| compound | symmetry | case | method | result | lab value |
|---|---|---|---|---|---|
| CsNaF2 | P4/mmm | - | LDA | theoretical band gap 3.7 eV | - |
| WZ InP | - | - | PET-OMAD-S (machine-learned potential) | lowest optical phonon at the zone centre (negative if imaginary) 52.06 cm⁻¹ | - |
| L12 Pd₃Fe | No. 221 | - | SCAN | net moment 1.1 μB per atom | saturation moment per atom = 1.1 μB (Cu3Au type, atomically ordered, low temperature) |
| Pb4 S3 Sn1 Te2 | No. 107 | uniaxially strained by -1% along [110] | LDA | volume 28 Å³ per atom | - |